DFT results

PBEsol gives Li$_4$ZrTiSi$_2$O$_{10}$ (space group P4mm) (+2.4% (001) biaxial strain, out-of-plane dimension fixed) a theoretical smallest direct gap of 3.427 eV.
SCAN gives MgZnHgTe3 (space group Imm2) (+1% biaxial strain in the (001) plane) a mean electron effective mass of 0.08 m_e.
AM05 predicts that Rb$_2$HgF$_4$ (space group I4/mmm) (1 GPa) has a mean electron effective mass of 0.61 m_e.
PBEsol gives Ni$_3$Sn$_4$ (space group C2/m) a density of states within about 0.2 eV of the Fermi level of 0.407 states/eV per atom.
PBEsol gives KAgBr$_2$ (space group P$\bar{3}$m1) (ε$_{biax}$ = +0.75% in the (0001) plane) a theoretical smallest direct gap of 2.217 eV.
PBE gives a sheet of PtS2 (on the lattice of PtSe2) an ionization energy of 6.22 eV.
PBEsol+D3(BJ) predicts that a nanosheet of SnSiS$_2$Se$_2$ (remark: doubtful) has an electron affinity of 5.42 eV.
r2SCAN+rVV10 gives ordered SnS$_{0.5}$Se$_{0.5}$ (space group Pmm2) (uniaxial strain ε = -1% along [010]) a volume of 25.6 Å³/atom.
MACE-MPA-0 (machine-learned potential) gives Ta3TiVC5 (space group I4mm) a formation energy of -0.68 eV/atom.
PBE predicts that MoCrB$_4$ (space group P6/mmm) (uniaxial strain ε = +2.25% along [1$\bar{1}$00]) has a theoretical band gap of 0.00 eV.
PBE predicts that Sc$_2$InN$_3$ (space group Immm) has a density of 5.667 g/cm³, a mean distance to the nearest neighbour of 2.248 Å, a lattice constant a of 3.253 Å, a lattice constant b of 4.588 Å, a lattice constant c of 9.687 Å and a mean distance from the In site to its 6 nearest neighbours of 2.336 Å.
PBE predicts that rutile germania (ε$_{biax}$ = +1.5% in the (110) plane) has a lowest optical phonon at the zone centre (negative if imaginary) of 160.1 cm⁻¹.
PBE+D3(BJ) gives η2-AlCu (space group C2/m) (started as P-1) (remark: doubtful: it includes the strain energy of another functional's geometry) a formation energy of -0.19 eV/atom. Experiment gives AlCu (C2/m) a formation enthalpy of -9.5 kcal/mol, or -0.206 eV/atom (298 K).
PBE predicts that EuPdPtAs$_2$ (space group P4/nmm) (+3% (001) biaxial strain, out-of-plane dimension fixed) has a net magnetic moment of 1.37 μB/atom.
PBEsol gives a nanosheet of ZrSeTe a work function of 4.96 eV.
PBE predicts that zinc silicate phase II (ε$_{biax}$ = -1.5% in the (001) plane) has a mean electron effective mass of 0.33 m_e.